Computed values

Task: estimate the DFT-HSE06 result for Ba on Hf's site next to interstitial Cu in monoclinic HfO2 (P21/c) (charge 0, spin 1/2, about C1 symmetry, nucleus: O with 1 Cu at 1.93 Å and 3 Hf at 2.11 to 2.22 Å, 1.93 Å from the atom with the most spin).
Answer: p-orbital spin population in the atom's PAW sphere 0.079 electrons